Calculated properties

A neutral nitrogen vacancy (VN) in hexagonal copper tungsten nitride (CuW₂N₃) (P6̄m2) (in the nitrogen-rich limit) was studied in r²SCAN, where its formation energy E_f equals 2.38 eV.
Within r²SCAN, a neutral nitrogen vacancy (VN) in NbO-type tungsten mononitride (in the nitrogen-rich limit) is found to have a formation energy E_f of 3.13 eV.
Within r²SCAN, a neutral tantalum vacancy (VTa) in cubic potassium tantalate (in the tantalum-rich limit) is found to have a formation energy E_f of 16.36 eV.
Within r2SCAN+U, a neutral oxygen vacancy (Vac_O) in monoclinic lithium metavanadate (P2₁/c) (in the oxygen-rich limit) is found to have a formation energy E_f of 2.61 eV.
Within r2SCAN+rVV10, a neutral silver vacancy (VAg) in tetragonal intermetallic CaAgBi₂ (P4/nmm) (in the silver-rich limit) is found to have a formation energy E_f of 0.49 eV.
A neutral selenium vacancy (VSe) in cubic lutetium cadmium selenide (Lu₂CdSe₄) (Fd3̄m) (in the selenium-rich limit) was studied in r2SCAN+rVV10, where its formation energy E_f equals 3.65 eV.
A neutral N vacancy in MnTiN2 (R-3m) (N-rich) was studied in r²SCAN, where its formation energy E_f equals 0.64 eV.
A neutral Se vacancy in Ba2TeSe (R-3m) (Se-rich) was studied in r2SCAN+rVV10, where its formation energy E_f equals 4.98 eV.
A neutral Mg vacancy in Bi2MgTe4 (R-3m) (Mg-rich) was studied in r2SCAN+rVV10, where its formation energy E_f equals 2.74 eV.
Within r²SCAN, a neutral Ni vacancy in Ni5Al4Si4 (P-43m) (Ni-rich) is found to have a formation energy E_f of 0.38 eV.
Within r²SCAN, a neutral oxygen vacancy (VO) in monoclinic gadolinium tungsten oxide (Gd₂W₄O₁₅) (P2₁/c) (in the oxygen-rich limit) is found to have a formation energy E_f of 5.22 eV.
A neutral oxygen vacancy (Vac_O) in tetragonal lithium orthovanadate (I4̄2m) (in the oxygen-rich limit) was studied in r²SCAN, where its formation energy E_f equals 5.71 eV.
A neutral indium vacancy (VIn) in rhombohedral potassium scandium indium oxide (K₇Sc₂In₇O₁₆) (R3m) (in the indium-rich limit) was studied in r²SCAN, where its formation energy E_f equals -0.23 eV.
Within r²SCAN, a neutral oxygen vacancy (VO) in rhombohedral magnesium molybdenum oxide (Mg₃MoO₆) (R3) (in the oxygen-rich limit) is found to have a formation energy E_f of 5.18 eV.
Within r2SCAN+U, a neutral oxygen vacancy (Vac_O) in palmierite-type strontium orthovanadate (in the oxygen-rich limit) is found to have a formation energy E_f of 5.35 eV.
Within r2SCAN+rVV10, a neutral cadmium vacancy (VCd) in orthorhombic cadmium aluminum sulfide (Cd₂Al₄S₇) (Cmm2) (in the cadmium-rich limit) is found to have a formation energy E_f of 0.94 eV.
A neutral Al vacancy in Os2VAl (Fm-3m) (Al-rich) was studied in r²SCAN, where its formation energy E_f equals 4.02 eV.
Within r2SCAN+rVV10, a neutral molybdenum vacancy (Vac_Mo) in triclinic KV₂Mo₂O₁₂As (P1̄) (in the molybdenum-rich limit) is found to have a formation energy E_f of 4.08 eV.
Within r²SCAN, a neutral oxygen vacancy (Vac_O) in monoclinic lutetium thorium vanadium oxide (Lu₃ThV₄O₁₂) (Pm) (in the oxygen-rich limit) is found to have a formation energy E_f of 6.13 eV.
Within r²SCAN, a neutral nitrogen vacancy (VN) in tetragonal Mo₂Ta₄Hf₂₆C₁₉N₁₃ (P4/mmm) (in the nitrogen-rich limit) is found to have a formation energy E_f of 0.91 eV.
A neutral copper vacancy (VCu) in orthorhombic cesium copper niobium telluride (Cs₂CuNbTe₄) (Fddd) (in the copper-rich limit) was studied in r2SCAN+rVV10, where its formation energy E_f equals 1.22 eV.
A neutral nitrogen vacancy (VN) in monoclinic beryllium thorium nitride (BeThN₂) (P2₁/c) (in the nitrogen-rich limit) was studied in r²SCAN, where its formation energy E_f equals 3.86 eV.
Within r2SCAN+rVV10, a neutral S vacancy in BaLa3S4 (P63/mmc) (S-rich) is found to have a formation energy E_f of 5.37 eV.
A neutral Zn vacancy in HfZnP2 (P3m1) (Zn-rich) was studied in r²SCAN, where its formation energy E_f equals 1.55 eV.
A neutral tellurium vacancy (VTe) in monoclinic calcium bismuth telluride (Ca₉Bi₂Te₆) (P2₁/c) (in the tellurium-rich limit) was studied in r2SCAN+rVV10, where its formation energy E_f equals 4.44 eV.
Within r2SCAN+rVV10, a neutral cadmium vacancy (VCd) in monoclinic Cd₂HgTeSe₂ (Cc) (in the cadmium-rich limit) is found to have a formation energy E_f of 2.78 eV.
A neutral oxygen vacancy (VO) in Magnéli phase Ti₆O₁₁ (in the oxygen-rich limit) was studied in r2SCAN+U, where its formation energy E_f equals 5.56 eV.
A neutral oxygen vacancy (VO) in triclinic strontium calcium molybdenum oxide (SrCa₂MoO₆) (P1̄) (in the oxygen-rich limit) was studied in r²SCAN, where its formation energy E_f equals 4.94 eV.
A neutral Te vacancy in YAgTe2 (P-421m) (Te-rich) was studied in r2SCAN+rVV10, where its formation energy E_f equals 3.09 eV.
Within r2SCAN+rVV10, a neutral platinum vacancy (VPt) in NiAs-type platinum monobismuthide (in the platinum-rich limit) is found to have a formation energy E_f of 0.67 eV.
Within r2SCAN+rVV10, a neutral selenium vacancy (VSe) in hexagonal Mo₃TaCsSe₆S₂ (P6̄m2) (in the selenium-rich limit) is found to have a formation energy E_f of 3.04 eV.
Within r²SCAN, a neutral O vacancy in ZnTa2O6 (Pbcn) (O-rich) is found to have a formation energy E_f of 5.63 eV.